ZrSiO₄ in I4₁/amd, F_O–Vac_Si complex, charge 0, spin 1/2, about Cs symmetry, nucleus: F with 2 Zr at 2.04 to 2.24 Å, part of the defect, 2.65 Å from the atom with the most spin by HSE06 → N↑ − N↓ in the atom's Voronoi cell 0.000 electrons
NH₃* → NH₂* + H* on Ru(0001) precovered with 9.8 CO/nm², supercell area of 1.02 nm² by harmonic transition-state theory on optB88-vdW//rev-vdW-DF2 (remark: the same calculation in rev-vdW-DF2 missed its lab check on clean surfaces' barriers) → log₁₀ of the forward rate constant k_f (s⁻¹) at 200 °C -2.9, log₁₀ of the forward rate constant k_f (s⁻¹) at 300 °C -0.1, log₁₀ of the forward rate constant k_f (s⁻¹) at 400 °C 1.9, log10 k_b (s⁻¹ per site, unit coverages) at 300 °C 3.0
neutral Os atom interacting with a neutral Ir atom in vacuum, lowest-energy state found, zero impact parameter, as a function of c.m. collision energy by scalar-relativistic r2SCAN (remark: not checked against measurements; lacks spin-orbit coupling, which matters here) → distance of closest approach at 1 eV 1.759 Å, distance of closest approach at 3 eV 1.708 Å, distance of closest approach at 10 eV 1.592 Å, distance of closest approach at 30 eV 1.433 Å, distance of closest approach at 100 eV 1.216 Å
Si3Ge (P-4m2) with As on 1.04% of the Si sites (3.8×10²⁰ cm⁻³), ordered alloy, periodic array of neutral dopants, site beside 2 Si and 2 Ge, at the undoped r2SCAN lattice, site symmetry mm2, no spin-orbit coupling by r2SCAN (remark: not checked against measurements; another form is close in energy, and other methods may prefer it) → band velocity at the Fermi surface normalized to the undoped band's (corrected for the dopant array's band folding) 0.98, spectral weight of the unfolded band at the Fermi surface 94 %, arsenic admixture in the band at the Fermi energy 2.8 %, site-projected band weight at the Fermi surface (replaced atom, before doping) 0.7 %